crystal	symmetry	functional	Debye temperature from elastic constants [K]
Hf3Ni4Ge2Si2	Immm	PET-OMat-S (machine-learned potential)	402.2
monoclinic La₆C₂N	C2/m, no. 12	DFT-PBEsol	146.8
monoclinic MgTaVO₆	Cm, no. 8	DFT-PBEsol	348.7
rhombohedral CsRbAuCl	R3m, no. 160	DFT-PBEsol	109.2
monoclinic Sr₂Ag₂ZrS₅	C2/m, no. 12	DFT-PBEsol	299.4
tetragonal YNpH₄	P4/mmm, no. 123	MACE-MPA-0 (machine-learned potential)	340.6
orthorhombic Pb₃SrO₄	Cmmm, no. 65	DFT-PBEsol	279.6
trigonal Ti₃InAl₄N₈	P3m1, no. 156	PET-OMat-S (machine-learned potential)	624.8
Sc8Si4TeSe3	R-3m	DFT-PBEsol	381.6
CaTa3O8	Cm	MACE-MPA-0 (machine-learned potential)	303.7
V2Au	Fmmm	DFT-PBEsol	319.4
orthorhombic La₂YIrO₇	Ama2, no. 40	SevenNet-0 (machine-learned potential)	377.3
Cu3Co2Pt4	C2/m	MACE-MPA-0 (machine-learned potential)	306.4
orthorhombic InGa₂Sb₃	Cmc2₁, no. 36	DFT-PBEsol	228.5
monoclinic Ag₃PTe₂S₂	Pc, no. 7	PET-OMat-S (machine-learned potential)	161.9
orthorhombic Zr₈Zn₄In₃Ga	Immm, no. 71	MACE-MPA-0 (machine-learned potential)	294.1
monoclinic NiAuBi₃	P2₁/m, no. 11	DFT-r2SCAN	131.3
trigonal Sr₃MnNi₂O₉	P-3m1, no. 164	PET-OMat-S (machine-learned potential)	442.1
orthorhombic CuFeCoSn₂	Pmma, no. 51	PET-OMat-S (machine-learned potential)	340.9
monoclinic Ti₇Mn₂	C2/m, no. 12	DFT-PBEsol	432.9
MgHg3STe3	Amm2	DFT-r2SCAN	146.6
monoclinic Na₂TiNi₂S₄	C2/m, no. 12	DFT-PBEsol	362.5
hexagonal LiTaO₂	P6₃/mmc, no. 194	DFT-PBEsol	538.8
monoclinic Zr₈N₃O₂	C2/m, no. 12	DFT-PBEsol	528.8
rhombohedral NaLi₄NBr₂	R-3m, no. 166	DFT-PBEsol	351.9
orthorhombic RuNiSi	Pnma, no. 62	MACE-MPA-0 (machine-learned potential)	505.5
tetragonal Yb₄Ni₈Sn₃Pb	P4/mmm, no. 123	PET-OMat-S (machine-learned potential)	220.3
triclinic Ag₁₃In₂	P-1, no. 2	DFT-PBEsol	223.0
orthorhombic Hf₂MoZn₂	Cmmm, no. 65	DFT-PBEsol	233.0
In2Ga3PAs4	Imm2	DFT-PBEsol	300.8
monoclinic ScIn₃Al₃N₇	Cm, no. 8	MACE-MPA-0 (machine-learned potential)	478.0
monoclinic Pb₃GeO₈	P2, no. 3	DFT-r2SCAN	349.6